Simulation summary

Calculations on the V_Al–O_N complex at the 180° (11-20) domain wall in wurtzite AlN (the armchair inversion boundary, charge -2, defect at (0.333, 0.667, 0) and (-0.333, 0.333, 0) of the non-polar parent's cell, one defect per 107 Å² of wall) with HSE06 on r²SCAN+rVV10 geometries (remark: not checked against measurements; uncorrected for its images' field, which can attract the wall) yield an Eb to the domain wall (positive if attractive) of 0.401 eV and a magnitude of the defect energy difference between the two domains of 0.000 eV. Calculations on interstitial Be in α-GaN (in its lowest form at each charge) with HSE06 (remark: not checked against measurements) yield a lowest principal value of the elastic dipole tensor for q = +2, EF = E_VBM (positive = expansive) of 8.4 eV, a P2 (principal elastic dipole components ordered P1 ≤ P2 ≤ P3, positive = expansive), q = +2, EF = E_VBM of 8.4 eV and a largest principal value of the elastic dipole tensor in charge state +2 with the Fermi level at the VBM (positive for lattice expansion) of 9.6 eV. Calculations on interstitial Si in zinc-blende InSb [F-43m] (with the pure elements as reservoirs) with r²SCAN+rVV10 with HSE06 band edges (remark: an unsure finite-size correction; a lower state may be missing; not checked against measurements) yield a defect formation energy with EF halfway between the VBM and CBM of 2.27 eV and a preferred defect charge q with the electron chemical potential at mid-gap of 2 e. Calculations on the reaction Si-O + HCl → Si-Cl + H-O of one molecule with one Si-O bond in methyl-terminated OSG (SiCOH) with Me/Si = 1.0 (Si22C22O33H66 cell) (at one 1.65 Å bond picked for a low product, with the attacked Si bonded to 3 O and 1 C, and the leaving O to 2 Si at an angle of 128° to the bond, at the transition state) with r²SCAN+rVV10 (remark: the glass is a bond-switching model) yield a net atomic charge on the attacked Si (Bader) of 3.02 e, a Bader charge of the leaving oxygen of -1.50 e, an atoms-in-molecules (AIM) net charge of the molecule's chlorine of -0.74 e and a partial charge (Bader) on the transferred H of 0.65 e.